DFT results

With PBEsol on r2SCAN geometries, we obtain for Mg on Hf's site (3.2 Å into the monoclinic HfO2(010) from the electrode's outer plane; nearest its centre are Mg at 0.0 Å, O at 1.9 Å and O at 2.0 Å) in a stack of monoclinic HfO2(010) between TiN(001) electrodes (remark: atoms' shifts narrowly missed their lab check; one small model of the interface; the stack has a lower, rebuilt form) an initial-state Hf 4f binding-energy shift caused by the defect (one atom 3.5 Å from the defect's centre) of -0.26 eV, an initial-state Hf 4f binding-energy shift caused by the defect (one atom 3.7 Å from the defect's centre) of -0.22 eV, an initial-state Ti 2p binding-energy shift caused by the defect (one atom 3.7 Å from the defect's centre) of -0.02 eV and an initial-state O 1s binding-energy shift caused by the defect (one atom 3.7 Å from the defect's centre) of -0.14 eV. Calculations on interstitial H (charge +1; 1.9 Å into the amorphous HfO2 from the interface; nearest its centre are H at 0.0 Å, O at 1.0 Å and O at 1.9 Å) in a stack of amorphous Al2O3 with an amorphous HfO2 overlayer with PBEsol on HSE06 geometries (remark: atoms' shifts narrowly missed their lab check; one small model of the interface; includes a wider rearrangement of the stack) yield an initial-state Hf 4f binding-energy shift caused by the defect (one atom 3.3 Å from the defect's centre) of 0.24 eV, an initial-state Hf 4f binding-energy shift caused by the defect (one atom 3.4 Å from the defect's centre, the lower in value of 2 sorts there) of 0.12 eV, an initial-state Hf 4f binding-energy shift caused by the defect (one atom 3.4 Å from the defect's centre, the higher in value of 2 sorts there) of 0.22 eV and an initial-state O 1s binding-energy shift caused by the defect (one atom 3.4 Å from the defect's centre) of 0.50 eV. With PBEsol on r2SCAN geometries, we obtain for Ti on Hf's site (3.2 Å into the monoclinic HfO2(010) from the electrode's outer plane; nearest its centre are Ti at 0.0 Å, O at 1.9 Å and O at 1.9 Å) in a stack of Mo(110)/m-HfO2(010)/Mo(110) stack with 5.6 extra O atoms per nm² (remark: atoms' shifts narrowly missed their lab check; one small model of the interface) an initial-state Hf 4f binding-energy shift caused by the defect (one atom 3.3 Å from the defect's centre) of 0.00 eV, an initial-state Hf 4f binding-energy shift caused by the defect (mean over 3 atoms 3.4 Å from the defect's centre, the lower in value of 2 sorts there) of -0.07 eV, an initial-state Hf 4f binding-energy shift caused by the defect (one atom 3.4 Å from the defect's centre, the higher in value of 2 sorts there) of 0.00 eV, an initial-state O 1s binding-energy shift caused by the defect (one atom 3.5 Å from the defect's centre) of 0.02 eV, an initial-state Mo 3d binding-energy shift caused by the defect (one atom 3.5 Å from the defect's centre) of 0.00 eV and an initial-state Mo 3d binding-energy shift caused by the defect (one atom 3.6 Å from the defect's centre) of 0.03 eV.